Compound & Space group & System & Theory & Remark & Result \\
\hline
α-quartz SiO$_{2}$(10-10) surface with 7.6 vicinal Si-OH groups per nm² & - & etch step (*O)Si(OH)3 + H2O(g) + H2O(g) → *OH + H2O(g) + Si(OH)4(g) (H2O breaking the last Si-O back bond, with a second H2O as the proton's relay; once the site has reacted with 2 H2O), periodic slab with a lateral area of 1.31 nm² & HSE06-D3(BJ)//r2SCAN+rVV10 with a CCSD(T) cluster correction & r2SCAN+rVV10 missed its lab check on barriers; a higher saddle may lie on the way; other bonds change too & activation energy from the adsorbed state 1.76 eV; transition state energy E$_{TS}$ referenced to the free reactants 0.51 eV; reverse activation barrier with respect to the adsorbed final state 1.20 eV \\
Al$_{3}$Ni$_{2}$ & #164 & vacancy-mediated migration of cobalt, substitutional on the Ni site, paired with V_Ni & PBEsol on r2SCAN geometries & not checked against measurements & impurity–vacancy binding energy (positive if attractive) 0.03 eV \\
MoOCl4 adsorbed on bare monoclinic HfO2(-111) & - & coverage 0.76 per nm², intact & r2SCAN+rVV10 & - & shortest Cl(adsorbate)-Hf(surface) bond length 2.54 Å; shortest Mo(adsorbate)-O(surface) bond length 1.84 Å; largest Mo-Cl bond length change, adsorbed minus free molecule 0.402 Å; largest Mo-O bond length change, adsorbed minus free molecule 0.012 Å \\
a-In-Zn-O (cation ratio In:Zn = 1:2) & - & Zn atom (bonded to 4 O; 3.97 Å from the defect) at an O vacancy holding one H (charge +1; as H on metal; the missing O was bonded to 4 Zn; nearest metals Zn at 1.8 Å, Zn at 1.8 Å, Zn at 2.0 Å, Zn at 2.4 Å and Zn at 3.1 Å) & HSE06 on r2SCAN geometries & such values missed their lab check; a learned potential made the glass & ⁶⁷Zn quadrupolar coupling constant C_Q 16.6 MHz \\
amorphous Ga-Zn oxide (Ga:Zn = 1:2) & - & O atom (bonded to 4 Zn; 3.84 Å from the defect) at an O vacancy with one H 3.8 Å away (charge -1; as H on metal; the missing O was bonded to 2 Ga and 1 Zn; the metals nearest to the vacant site are Zn at 1.7 Å, Ga at 1.8 Å, Zn at 2.1 Å, Zn at 2.4 Å and Zn at 2.8 Å) & r2SCAN & such values missed their lab check; a learned potential made the glass; metals trap two of the electrons, and in HSE06 such forms are almost never as stable as charge +1 & ¹⁷O QCC (C_Q) -1.93 MHz; electric-field-gradient (EFG) asymmetry η 0.19 \\
hexagonal germanium dioxide & - & point defect Al$_\text{Ge}$, charge 0, spin 1/2, about C1 symmetry, nucleus: Ge with 4 O at 1.72 to 1.82 Å, 1.82 Å from the atom with the most spin & r2SCAN on HSE06 geometries & HSE06, which gave the structure, may spread the hole too far; the isotropic part lacks core polarization & a$_{iso}$(⁷³Ge) 13.7 MHz; ⁷³Ge anisotropic hf coupling A$_{aniso}$ (A∥ = A$_{iso}$ + 2A_aniso) 0.36 MHz \\
the reaction cyclo[C(CC)CCHCHCH]* → CCHCHCHCCC* on Al/Ru-terminated RuAl(110) & - & - & RPBE//rev-vdW-DF2 & - & activation barrier relative to the adsorbed reactant 1.08 eV \\
the reactant complex of the gas-phase ligand exchange PtH2(MeCp)(CH3) + AlH3 → PtH3(MeCp) + AlH2(CH3) & - & singlet & ωB97X-D3(BJ) & - & distance between the Pt and C atoms whose bond is broken in the reaction 2.07 Å; platinum-carbon bond order from Mayer analysis for the bond that the reaction breaks 0.90; distance between the Al and H atoms whose bond is broken in the reaction 1.60 Å; aluminum-hydrogen bond order from Mayer analysis for the bond that the reaction breaks 0.91; separation of the platinum and hydrogen atoms between which the reaction forms a bond 3.30 Å; MBO of the Pt–H bond that forms in the reaction 0.02 \\
CoCp2 adsorbed on Co/Si-terminated CoSi(100) precovered with 1.9 (Cp) per nm² & - & simulation cell of 1.56 nm² in the surface plane & rev-vdW-DF2 & - & shortest adsorbate-to-substrate C–Co bond distance 2.18 Å; maximum Co–C bond distance in the adsorbate 2.18 Å; r$_{max}$(C–C), adsorbate-internal bonds 1.46 Å \\
homogeneous gas reaction in which SnHCl and SiH$_{4}$ swap ligands to yield SnH$_{2}$ and SiH$_{3}$Cl & - & - & ωB97X-D3(BJ) & - & entropy of reaction at 298 K and 1 bar 2.0 J/(mol K); change in zero-point energy on reaction -3.4 kJ/mol \\
monolayer AgSbP$_{2}$Se$_{6}$ in the CuInP$_{2}$S$_{6}$ structure & - & uniform switching path, fixed lattice constants & PBEsol & not checked against measurements & polarization switching barrier 37.55 meV per 10-atom cell \\
SiH$_{2}$I$_{2}$ on bare La$_{2}$O$_{3}$(0001) in its hexagonal polymorph & - & intact molecule, surface coverage 0.83 nm^-2 & r2SCAN+rVV10 & at best metastable, as a reacted form is lower in r2SCAN+rVV10 & shortest I(adsorbate)-La(surface) bond length 3.40 Å; shortest H(adsorbate)-La(surface) bond length 2.54 Å; shortest Si(adsorbate)-O(surface) bond length 1.72 Å; largest I-Si bond length change, adsorbed minus free molecule 0.220 Å; largest Si-H bond length change, adsorbed minus free molecule 0.036 Å \\
bare Mo(110) surface & - & band of the umbrella of CH3 bonded to Si (one mode per cell) at the reacting site after the step SiMe3(NMe2) → SiMe3* + NMe2*, lateral cell size 1.1 nm² & rev-vdW-DF2 & such values missed their lab check in r2SCAN+rVV10; the product may have lower forms & harmonic wavenumber 1200 1/cm \\
orthorhombic yttrium fluoride & - & point defect P$_\text{i}$ & r2SCAN & - & d$_{min}$(P–F), q = +5 1.60 Å; d$_{min}$(P–F), q = +3 1.65 Å; d$_{min}$(P–F), q = +1 1.79 Å; d$_{min}$(P–F), q = 0 1.78 Å; d$_{min}$(P–F), q = -1 1.73 Å; d$_{min}$(P–Y), q = -3 2.73 Å \\
interstitial O near the interface of GeO2 on Ge(001) & - & 5.2 Å into the amorphous GeO2 from interface 1, bonded to 1 Ge + 1 O at charge 0, bonded to 2 Ge at charge -2 & HSE06 & one site in one model; the defect moves or rebonds away from this site; its depth differs with its charge; this method missed its lab check; includes rebonding & offset ΔQ of the potential energy minima in the configuration coordinate diagram, 0/-2 24.5 amu^½ Å \\
cleavage of the B–O bond in the borosilicate glass model cluster B(OH)$_{2}$-OSi(OH)$_{3}$ by aqueous HF & - & 1 further explicit water, 1 mol/L etchant, associative path other than the lowest one found & ωB97M-V/C-PCM//B3LYP-D4 & this method missed its lab check & ΔG‡ at 25 °C (maximum rise in G from the reactants or any prior minimum) 79.3 kJ/mol \\